Calculated properties

an aluminum tantalate(001) slab (P2/c, No. 13) (4.9 Å slab) was studied in HSE06@PBE, where its calculated direct gap E_g,dir equals 4.581 eV. Within HSE06@PBE, the (100) surface of GeHfO4 (Cmmm) (13.1 Å film) is found to have a calculated direct gap E_g,dir of 2.774 eV. Within PBE0@PBE, ordered CdS₀.₅Se₀.₅ (P3m1, No. 156) is found to have a calculated direct gap E_g,dir of 2.359 eV. Measurements on KCl (Fm-3m) find a band gap of 8.7 eV (rock salt, mostly low-temperature values). rock-salt KCl (Fm-3m) was studied in PBE0@PBE, where its calculated direct gap E_g,dir equals 7.368 eV.